First-principles data

1. amorphous SiO2 slab with an areal density of 4.1 OH per nm², etch step (*O)3Si(OH) + HF(g) + NH3(g) → (*O)3SiF + H2O(g) + NH3(g) (HF replacing OH, with NH3 as the proton's relay), initial Si site coordination: 4 O at 1.59/1.61/1.64/1.65 Å, A_cell = 1.45 nm²: rev-vdW-DF2//r²SCAN+rVV10 (remark: r2SCAN+rVV10 missed its lab check on barriers; one patch of a glass that a learned potential made; one site of one small amorphous model; the saddle covers only part of the step; the surface is metastable, as it has a lower form) activation barrier (from the adsorbed state) 1.16 eV, transition-state energy (relative to the separated reactants) -0.65 eV, reverse barrier (from the adsorbed products) 0.83 eV, overall barrier (largest rise from any state to a later one, desorption included) 1.51 eV